When hexagonal PtPd3 (space group P-6m2) is calculated with r2SCAN, the density of states N(E) averaged over approximately EF ± 0.2 eV is 1.932 states/eV per atom and the average vF is 2.666 10⁵ m/s.
We ran HSE06 on the (110) surface of tetragonal MnAgAl2 (space group P4/mmm) (film 7.9 angstroms in thickness) and found that its density of states N(E) averaged over approximately EF ± 0.2 eV is 0.286 states/eV per atom and its maximum spin magnetic moment on a single atom is 4.079 μ_B.
When the (110) surface of MgRuNiAl (space group F-43m) (4.2 Å film) is calculated with HSE06, the density of states N(E) averaged over approximately EF ± 0.2 eV is 0.550 states/eV per atom.
When the (110) surface of cubic TiTaMoRh (space group F-43m) (film 4.4 angstroms in thickness) is calculated with HSE06, the density of states N(E) averaged over approximately EF ± 0.2 eV is 0.511 states/eV per atom.
When the (110) surface of tetragonal LaRhGe (space group I4_1md) (film 12.2 angstroms in thickness) is calculated with PBEsol, the density of states N(E) averaged over approximately EF ± 0.2 eV is 0.696 states/eV per atom.
When the (11-20) surface of hexagonal Ti4CrAlC2 (space group P-6m2) (film 4.5 angstroms in thickness) is calculated with PBEsol, the density of states N(E) averaged over approximately EF ± 0.2 eV is 0.873 states/eV per atom and the maximum spin magnetic moment on a single atom is 0.000 μ_B.
When tetragonal TiWN (space group I4_1md) is calculated with HSE06, the density of states N(E) averaged over approximately EF ± 0.2 eV is 0.388 states/eV per atom.
We ran PBEsol on the (010) surface of monoclinic La2PdNiCu (space group P2_1/m) (film 6.2 angstroms in thickness) and found that its density of states N(E) averaged over approximately EF ± 0.2 eV is 0.685 states/eV per atom.
When a (100) slab of CoCu2Al4 (thickness: approx. 12 Å, indexing: ordered cell) is calculated with HSE06, the density of states N(E) averaged over approximately EF ± 0.2 eV is 0.320 states/eV per atom.
We ran PBEsol on tetragonal VCo2Ga3 (space group P4/mmm) and found that its density of states N(E) averaged over approximately EF ± 0.2 eV is 0.633 states/eV per atom, its polycrystalline shear modulus in the Voigt-Reuss-Hill approximation is 80.86 GPa, its Hill Young's modulus EH is 211.7 GPa, its C11 is 274.3 GPa, its C12 is 128.8 GPa and its C13 is 160.3 GPa.
When tetragonal Sc4TiSb5 (space group I4/mmm) is calculated with WC, the density of states N(E) averaged over approximately EF ± 0.2 eV is 0.413 states/eV per atom.
When the (001) surface of cubic SrPtIn (space group P2_13) (film 10.5 angstroms in thickness) is calculated with HISS, the density of states N(E) averaged over approximately EF ± 0.2 eV is 0.407 states/eV per atom.
We ran HSE06 on the (11-20) surface of hexagonal Ti2PtAgAl2 (space group P-6m2) (film 8.8 angstroms in thickness) and found that its density of states N(E) averaged over approximately EF ± 0.2 eV is 0.705 states/eV per atom.
When the (100) surface of SrRuSi2 (space group P21/m) (9.0 Å film) is calculated with HSE06, the density of states N(E) averaged over approximately EF ± 0.2 eV is 0.264 states/eV per atom.
We ran vdW-DF-C09 on the (001) surface of orthorhombic SrMg2Pt (space group Cmcm) (film 8.1 angstroms in thickness) and found that its density of states N(E) averaged over approximately EF ± 0.2 eV is 0.550 states/eV per atom.
When the (100) surface of orthorhombic MoNiSi (space group Pnma) (film 8.9 angstroms in thickness) is calculated with MVS, the density of states N(E) averaged over approximately EF ± 0.2 eV is 0.567 states/eV per atom.
We ran HSE06 on a (11-20) film of Ag3Al (about 9 Å thick, with Mg for the outermost Ag) (remark: doubtful) and found that its density of states N(E) averaged over approximately EF ± 0.2 eV is 0.171 states/eV per atom.
When orthorhombic Y2InN (space group Cmcm) is calculated with LDA, the density of states N(E) averaged over approximately EF ± 0.2 eV is 0.668 states/eV per atom.
We ran r2SCAN on the (010) surface of orthorhombic Rh2B (space group Pnma) (film 7.5 angstroms in thickness) and found that its density of states N(E) averaged over approximately EF ± 0.2 eV is 0.982 states/eV per atom.
We ran PBEsol on the (110) surface of tetragonal Fe3PtNi2 (space group P4/mmm) (film 3.6 angstroms in thickness) and found that its density of states N(E) averaged over approximately EF ± 0.2 eV is 1.066 states/eV per atom and its maximum spin magnetic moment on a single atom is 2.961 μ_B.
We ran HSE06 on the (100) surface of tetragonal Zr2Ni2Sn (space group P4_2/mnm) (film 3.5 angstroms in thickness) and found that its density of states N(E) averaged over approximately EF ± 0.2 eV is 0.812 states/eV per atom.
When Cr2HfVN4 (space group R3m) is calculated with r2SCAN, the density of states N(E) averaged over approximately EF ± 0.2 eV is 0.329 states/eV per atom and the maximum spin magnetic moment on a single atom is 2.629 μ_B.
When hexagonal SrMgZn (space group P-6m2) is calculated with LDA, the density of states N(E) averaged over approximately EF ± 0.2 eV is 0.881 states/eV per atom and the average vF is 5.045 10⁵ m/s.
We ran PBEsol on tetragonal CoPd4Al5 (space group P4/mmm) and found that its density of states N(E) averaged over approximately EF ± 0.2 eV is 0.362 states/eV per atom, its spin polarization near the Fermi level is 0.39 %, its polycrystalline shear modulus in the Voigt-Reuss-Hill approximation is 52.69 GPa, its Hill Young's modulus EH is 143.5 GPa, its C11 is 221.7 GPa and its C12 is 135.9 GPa.
When the (111) surface of cubic La6In2N (space group Fm-3m) (film 17.5 angstroms in thickness) is calculated with mBEEF, the density of states N(E) averaged over approximately EF ± 0.2 eV is 0.944 states/eV per atom.
We ran HSE06 on the (110) surface of monoclinic PdAu2Sn2Sb2 (space group C2/m) (film 11.9 angstroms in thickness) and found that its density of states N(E) averaged over approximately EF ± 0.2 eV is 0.295 states/eV per atom.
When a (100) slab of RuB2 (around 10 angstroms thick, outermost ruthenium swapped out for cobalt) is calculated with PBEsol, the density of states N(E) averaged over approximately EF ± 0.2 eV is 0.308 states/eV per atom.
When the (100) surface of orthorhombic SrMg4Ga2 (space group Cmmm) (film 9.0 angstroms in thickness) is calculated with HISS (remark: doubtful), the density of states N(E) averaged over approximately EF ± 0.2 eV is 0.379 states/eV per atom.
We ran GAM on hexagonal Zr2Ga (space group P6_3/mmc) and found that its density of states N(E) averaged over approximately EF ± 0.2 eV is 0.942 states/eV per atom.
We ran PBEsol on tetragonal Ir2Rh (space group P4/mmm) and found that its density of states N(E) averaged over approximately EF ± 0.2 eV is 1.039 states/eV per atom.
When the (11-20) surface of hexagonal Mn4AuC2As (space group P-6m2) (film 5.9 angstroms in thickness) is calculated with HSE06, the density of states N(E) averaged over approximately EF ± 0.2 eV is 0.240 states/eV per atom, the spin polarization near the Fermi level is 13.89 % and the maximum spin magnetic moment on a single atom is 3.783 μ_B.
When monoclinic Ca2LaCu4Ga2 (space group C2/m) is calculated with r2SCAN+SOC, the density of states N(E) averaged over approximately EF ± 0.2 eV is 0.563 states/eV per atom.